| formula | case | theory | remark | Mo 3d5/2 core-electron binding energy (CEBE) from EF on a scale anchored to one measured line [eV] | EB(Mo 3d5/2) − EB(substrate Mo 3d5/2) [eV] | Mo 3d5/2 BE shift from the substrate line (initial-state part only) [eV] | relaxation contribution to the Mo 3d5/2 chemical shift with respect to the substrate peak [eV] |
|---|---|---|---|---|---|---|---|
| Mo(110) surface with a 1/2 ML (2×1) oxygen overlayer in threefold sites | surface Mo atom (bonded to 2 H, O and 10 Mo; 1.1 Å below the adsorbate-free surface's top heavy atom) beside the adsorbed product of the step H2 → H* + H* (H2 dissociates at a bond to H), surface concentration Γ = 0.89 nm⁻² | r2SCAN ΔSCF on r2SCAN+rVV10 geometries | the product may have lower forms | 228.16 | 0.26 | 0.36 | -0.10 |